[BLYP] (11-20)-oriented ordered W0.5Mo0.5C surface (P-6m2), slab thickness = 5.8 Å: work function = 3.89 eV
[GGA-PBE] (11-20)-oriented NiCu surface (P-6m2), slab thickness = 3.7 Å: work function = 4.48 eV
[GGA-PBEsol] (001)-oriented HfGe2 surface (Cmcm), slab thickness = 9.4 Å: work function = 4.26 eV
[r²SCAN] WTi5C6 (C2/m), (100) surface, 12.8 Å film: work function = 4.00 eV
[GGA-PBE] (110)-oriented Cr3Si surface (Fm-3m), slab thickness = 8.0 Å (remark: doubtful): work function = 4.44 eV [experiment: Cr3Si (phase not stated): work function 3.23 eV (1400 K, thermionic emission)]
[GGA-PBE] Pd2TeS3 (P21), (001) surface, 6.2 Å film (remark: doubtful: the cells may differ in a second way, such as a distortion that only some of them made, so their differences needn't come from the stated change): work function = 4.95 eV
[GGA-PBE] (11-20)-oriented Si2CGe surface (R3m), slab thickness = 6.9 Å: work function = 4.45 eV
[GGA-PBE] TiSi2, (001)-oriented film, approximately 8 Å thick, with V on the outermost Ti sites: work function = 4.14 eV